Computed values

low-density a-InGaZnO4 model with ρ = 5.53 g·cm⁻³, Ga atom (neighbours O at 1.80, 1.82 and 1.84 Å; H at 1.63 Å; nearest metal Zn at 2.93 Å; 1.58 Å from the defect) at an O vacancy holding one H (charge -1; as H on metal; the missing O was bonded to 1 In and 2 Ga; nearest metals Ga at 1.6 Å, In at 2.1 Å, Ga at 2.5 Å, Zn at 3.4 Å and In at 3.5 Å) by r²SCAN (remark: not checked against measurements; a learned potential made the glass; metals trap two of the electrons, and in HSE06 such forms are almost never as stable as charge +1; includes a lasting rearrangement of the glass; without the cell's charged background, about 0.2 eV higher per unit of positive charge; with the core hole its sign may differ) → ΔEB(Ga 1s, initial state) with respect to the pristine-film Ga average -0.17 eV, Ga 1s binding energy shift without final-state effects, relative to the same atom in the absence of the defect -0.27 eV